Computed values

- CaAl2O4 in P21: r2SCAN theoretical density 2.94 g/cm3, energy relative to the most stable decomposition products 15 meV per atom, E_coh 6.26 eV per atom [experiment: CaAl2O4 (phase not stated): density 2.981 g/cm³ (298 K, monoclinic)]
- MnGaAl in P4/nmm, (001) surface: RPBE ΔE_C (RPBE) 2.46 eV
- ErSF in P4/nmm: r2SCAN (remark: 4f moments left out) net spin moment 0.00 μB/atom
- BaLa₂O₄ in Fd3̄m, La-site Sr: r²SCAN, against HSE06's band edges EA − EV 0.82 eV, depth of the deepest CTL from the closest band edge 0.82 eV
- huntite-type terbium aluminium borate: r2SCAN E_f -3.09 eV per atom
- C15 YIr₂ in Fd3̄m, (111) face: r2SCAN vacuum work function 3.00 eV
- YNb₃O₉ in C2/c: r2SCAN E_f -2.99 eV per atom
- Zn₂HfO₄ in C2/m, S interstitial: r²SCAN, against HSE06's band edges depth of the donor charge transition level from the CBM 2.67 eV, EA − EV 2.95 eV, depth of the deepest CTL from the closest band edge 1.88 eV
- Y₃AsO₆ in R3̄: r2SCAN E_f -3.07 eV per atom
- Cu₂PS₄ in I4̄2m, (100) face: r2SCAN vacuum work function 5.98 eV
- Zr₃Pt₃Sb₄ in I4̄3d, H interstitial: r²SCAN+rVV10, against HSE06's band edges depth of the deepest CTL from the closest band edge 0.07 eV, depth of the donor charge transition level from the CBM 0.07 eV, EA − EV 1.03 eV, ΔE_form(H_i, q = +1) at the VBM 0.91 eV
- CaScPd2 in P4/mmm: r2SCAN E_f -0.81 eV per atom